Simulation summary

the study of adsorption in HSE06 (starting from r²SCAN's structures) predicts that the (112) surface of La2Ni4GeSb3 in P-4m2 has a H adsorption energy (HSE06) of -0.37 eV, a HSE06 adsorption energy of CO of -1.621 eV and an atomic hydrogen adsorption energy minus CO adsorption energy with the HSE06 hybrid functional of 1.26 eV.
r2SCAN gives Pt3Cu7 in C2/m a net magnetic moment μ of 0.00 μB per atom.